- gas-phase addition of NH3 to CrO2Cl2 to form CrO(NH2)(OH)Cl2: ωB97X-D3(BJ) Hirshfeld atomic charge on chromium in reactant 1 0.70 e, length of the reacting H–N bond in the second reactant 1.01 Å, Mayer bond order in reactant 2 of the H–N bond involved in the reaction 1.00